Computed values

crystal	space group	functional	remark	ΔH_f [eV per atom]
hexagonal AlCuY	P6̄2m, hexagonal	PBEsol	-	-0.5
trigonal VPbAsO₆	P312, trigonal	r²SCAN	-	-1.8
hexagonal Ti₃Hf₃Ge₂Si	P6̄2m, hexagonal	PET-OMat-S (machine-learned potential)	-	-0.7
hexagonal Sc₂S	P6₃/mmc, hexagonal	PET-OMat-S (machine-learned potential)	-	-1.2
monoclinic TiZrN	C2/m, monoclinic	vdW-DF-C09	doubtful: it includes the strain energy of another functional's geometry	-1.6
monoclinic Mo₃W₄	C2/m, monoclinic	HSE06	doubtful: it includes the strain energy of another functional's geometry	0.0
tetragonal Ti₂ZrHfO₈	I4̄, tetragonal	WC	doubtful: it includes the strain energy of another functional's geometry	-3.3
tetragonal IrLaSbO	P4/nmm, tetragonal	HSE06	doubtful: it includes the strain energy of another functional's geometry	-1.9
tetragonal Bi₂Ni₂HfMg	I4̄2d, tetragonal	r²SCAN	-	-0.4
HfPdCu	I4mm	BEEF-vdW	doubtful: it includes the strain energy of another functional's geometry	-0.5
V2ZrCrN4	Pmmm	PBEsol	doubtful	-1.1
orthorhombic Pb₂SrTe₂Se	Immm, orthorhombic	PBEsol	-	-0.9